Calculated properties

compound & system & theory & remark & O 1s binding energy (referenced to the vacuum level of the adsorbate-free surface, calibrated to one measured line) [eV] & O 1s relative binding energy (substrate line set to zero) [eV] \\
\hline
OH-terminated α-cristobalite SiO2(101) bearing 4.9 single Si–OH groups per square nanometer & surface O atom (bonded to Si, and to Mo of the adsorbate; 0.4 Å below the adsorbate-free surface's top heavy atom) beside the adsorbed product of the step O-MoCl4* + N2H4 → O-MoCl3(NHNH2)* + HCl (earlier: MoCl5 binds at O-H and loses Cl as HCl), at a coverage of 0.61/nm² & PBEsol ΔSCF on r²SCAN+rVV10 geometries & its lab check passed, but had no case like this; the product may have lower forms & 537.46 & -0.49 \\